Simulation summary

* tetragonal Al2GaAsSb2 [I-4m2, no. 119]: HSE heat of formation -0.36 eV atom⁻¹
* rhombohedral Zr2HfAl4C6 [R-3m, no. 166]: GGA-PBEsol heat of formation -0.50 eV atom⁻¹
* trigonal Mg2SrH6 [P-31m, no. 162]: LAK (remark: doubtful: it includes the strain energy of another functional's geometry) heat of formation -0.41 eV atom⁻¹
* orthorhombic InMgSr3 [Cmcm, no. 63]: TM (remark: doubtful: it includes the strain energy of another functional's geometry) heat of formation -0.21 eV atom⁻¹